{"formula": "Sn + W system (two neutral atoms in free space)", "case": "lowest electronic state found, head-on collision, by centre-of-mass energy", "xc": "scalar-relativistic r2SCAN", "remark": "not checked against measurements; lacks spin-orbit coupling, which matters here", "distance of closest approach (at 1 eV) [Å]": 2.052, "distance of closest approach (at 3 eV) [Å]": 1.947, "distance of closest approach (at 10 eV) [Å]": 1.761, "distance of closest approach (at 30 eV) [Å]": 1.531, "distance of closest approach (at 100 eV) [Å]": 1.245}